Calculated properties

ε-hafnium dihydride, dilute Zn solute by r2SCAN (remark: it replaces Hf) → E_sol at the solubility limit 3.07 eV, volume difference relative to the pure host -1.6 Å³ per solute atom
Na2H4Te2O7 (P-1), (101) surface, ending in TeO over O by r2SCAN → outward relaxation of surface O atoms relative to the slab center -0.25 angstrom, outward relaxation of surface Te atoms relative to the slab center -0.12 angstrom
AuAlSe2 (gold aluminum selenide) (#72), H_i by r2SCAN+rVV10 with HSE06 band edges (remark: further charges may be stable) → E_ZPL (electron capture, initial charge +1) 1.12 eV, lattice relaxation energy for electron capture by the +1 charge state 0.11 eV, photoluminescence peak energy for radiative recombination of a conduction-band electron with the defect in charge state +1 1.01 eV, spectral width of the emission at room temperature (e⁻ capture, initial q = +1) 0.17 eV
CuIr2O6 (copper iridium oxide) (#136) by r2SCAN → electronic density of states N(EF) with SO coupling 0.51 per eV per atom, cohesion energy calculated with SO coupling 4.61 eV atom⁻¹
ZrCu2Zn (Fm-3m), (100) surface, ending in half a plane of Cu over ZrZn by r2SCAN → isotropic surface stress f (tensile positive) 1.8 N/m
zinc-blende GaP (F-43m), Mg on Ga's site next to S on P's site by r2SCAN → binding energy Eb ((Mg_Ga-S_P)⁰ formed from Mg_Ga¹⁻ + S_P¹⁺, > 0 is attractive) 0.83 eV
lithium scandium tetrafluoride (LiScF4) (#88), (1 0 1) slab, terminated by F over F, Li and F by r2SCAN → surface energy 0.77 J m⁻²
Sr3Al2As4 (strontium aluminum arsenide) (#15), Cr_Al, in the growth regime where the defect forms most readily by r2SCAN+rVV10 with HSE06 band edges (remark: further charges may be stable) → formation energy (EF = Eg/2) 0.46 eV
MgCo2Si (P4/mmm), (001) surface, ending in Mg over Co by r2SCAN → electron work function 3.60 eV
MgZrN2 (I41/amd), Ni on Zr's site, in the growth that favours it most by r2SCAN with HSE06 band edges (remark: further charges may be stable) → formation energy in the 0 charge state with the Fermi level at the valence band maximum 3.48 eV, formation energy in the -1 charge state with the Fermi level at the valence band maximum 4.30 eV, formation energy in the -2 charge state with the Fermi level at the valence band maximum 5.23 eV
α-dibismuth trimolybdenum dodecaoxide, Mo_i, in the growth regime where the defect forms most readily by r2SCAN with HSE06 band edges (remark: further charges may be stable) → formation energy in the 0 charge state with the Fermi level at the valence band maximum 5.55 eV
alpha-PbO2-type titanium dioxide, Ti_i by r2SCAN with HSE06 band edges (remark: further charges may be stable) → zero-phonon line for hole capture in charge state +3 3.03 eV, reorganisation energy λ for hole capture by a centre of charge +3 0.63 eV, PL peak position for radiative hole capture by the +3 charge state 2.39 eV, full width at half maximum of the emission band at room temperature for hole capture at charge +3 0.55 eV
RbCdCO3F (#187), (10-10) slab, terminated by Rb over 2 O, from the bulk band edges by HSE06 → valence band maximum below the vacuum level 4.70 eV
Mg4Pt15Sb (magnesium platinum antimonide) (#123), neutral Vac_Sb, antimony chemical potential at its upper limit by r2SCAN → formation energy before relaxation 1.97 eV, net moment change 0.0 μB
Eu2PdH4 (europium palladium hydride) (#62), (1 0 0) slab, terminated by a half layer of Eu2H2 over Eu, 3 H, Pd, Pd, 3 H, Eu and Eu2H2 by r2SCAN (remark: The ionisation energy lies outside the usual range, so it may be wrong) → surface energy 0.81 J m⁻²
YMoB4 (yttrium molybdenum boride) (#55), H_i, in the growth regime where the defect forms most readily by r2SCAN with HSE06 band edges → formation energy (EF = Eg/2) 1.47 eV
Ta3Zn2N (P4132), (110) surface, ending in 2 Ta over 2 Zn by r2SCAN → electron work function 4.10 eV
Mg3CdTe4 (magnesium cadmium telluride) (#215), (1 1 0) slab, terminated by MgCdTe2 over Mg2Te2, from the bulk band edges by r2SCAN+rVV10 → electron affinity χ 3.66 eV
LaSrSbTe (#160), Mg_La by r2SCAN+rVV10 with HSE06 band edges → trap level Et − Ev (1-/0) 0.03 eV, trap depth Ec − Et (1-/0) 0.89 eV
Mg2ZnS3 (magnesium zinc sulfide) (#9), Mg_Zn, in the growth regime where the defect forms most readily by r2SCAN with HSE06 band edges → formation energy (EF = Eg/2) 0.01 eV
Sr4Ta2O9 (strontium tantalum oxide) (#176), Ta_Sr, 2b (0, 0, 0) by HSE06 (remark: further charges may be stable; From another starting structure this defect rearranged the whole cell, so a lower form exists, its energies are upper limits, and its levels may be wrong) → trap level Et − Ev (3-/1-) 5.54 eV, trap depth Ec − Et (3-/1-) 0.35 eV
AlZnAsS (#160), F_S, in the growth regime where the defect forms most readily by r2SCAN with HSE06 band edges → formation energy in the +1 charge state with the Fermi level at the valence band maximum 0.62 eV, formation energy in the 0 charge state with the Fermi level at the valence band maximum 2.67 eV, formation energy in the -1 charge state with the Fermi level at the valence band maximum 3.89 eV, formation energy in the -2 charge state with the Fermi level at the valence band maximum 6.44 eV, formation energy in the -3 charge state with the Fermi level at the valence band maximum 9.15 eV
HfZrO4 (Pc), Ta on Hf's site next to a vacancy of Zr, an ordered alloy by HSE06 (remark: Ta_Hf–v_Zr can rearrange into a lower defect) → metastable trap level Et − Ev (2-/1-) 2.01 eV, metastable trap depth Ec − Et (2-/1-) 3.57 eV, metastable trap level Et − Ev (3-/2-) 1.58 eV, metastable trap depth Ec − Et (3-/2-) 4.00 eV
Co-Al compound Co7Al12 (#2), (0 0 1) slab, terminated by Al over Al and Co and, on the other side, terminated by 2 Al over Co by r2SCAN → mean surface energy γ 2.06 J m⁻², azimuthally averaged mean surface stress (tensile > 0) 1.7 N/m